We ran DFT-r2SCAN on CuPt-ordered InGaSb2 (pressure: 2 GPa) and found that its lowest optical phonon at the zone centre (negative if imaginary) is 34.49 cm⁻¹.
When Ti2SSe3 [P3m1] is calculated with DFT (LDA), the lowest optical phonon at the zone centre (negative if imaginary) is 36.67 cm⁻¹.
We ran DFT-PBE on tetragonal Al5 As4 P1 [I-4, No. 82] and found that its lowest optical phonon at the zone centre (negative if imaginary) is 115.5 cm⁻¹.
We ran PET-OMat-S (machine-learned potential) on orthorhombic Ge1 Si1 Te8 Zr2 [Pmmm, No. 47] and found that its lowest optical phonon at the zone centre (negative if imaginary) is -77.04 cm⁻¹.
When hexagonal Pb1 Te2 Zn1 [P6_3mc, No. 186] is calculated with rVV10, the lowest optical phonon at the zone centre (negative if imaginary) is 17.30 cm⁻¹.
We ran DFT (LDA) on tetragonal C1 Si1 Sn2 [P-4m2, No. 115] and found that its lowest optical phonon at the zone centre (negative if imaginary) is 94.86 cm⁻¹.
We ran PET-OMat-S (machine-learned potential) on Y3Sc2Al2N7 [R3m] and found that its lowest optical phonon at the zone centre (negative if imaginary) is 73.93 cm⁻¹.
When orthorhombic Al3 As2 P1 [Imm2, No. 44] is calculated with DFT-PBE, the lowest optical phonon at the zone centre (negative if imaginary) is 96.45 cm⁻¹, the mean electronic relative permittivity is 9.008 and the long-wavelength refractive index (mean over directions) is 3.001.
We ran PET-OMAD-S (machine-learned potential) on orthorhombic B1 In1 P1 Sb1 [Pmm2, No. 25] and found that its lowest optical phonon at the zone centre (negative if imaginary) is 46.64 cm⁻¹.
We ran PET-OMat-S (machine-learned potential) on CaMg2Bi2 [P-3m1] (+1% uniaxial strain along [1-100]) and found that its lowest optical phonon at the zone centre (negative if imaginary) is 51.85 cm⁻¹.
When trigonal Mg2 O4 Si1 [P-3m1, No. 164] (-1% uniaxial strain parallel to [0001]) is calculated with DFT-PBEsol, the lowest optical phonon at the zone centre (negative if imaginary) is 147.8 cm⁻¹.
We ran PBE+D3(BJ) on trigonal S1 Se1 Zr1 [P3m1, No. 156] (at the lattice parameters of SnSSe) and found that its lowest optical phonon at the zone centre (negative if imaginary) is 113.4 cm⁻¹.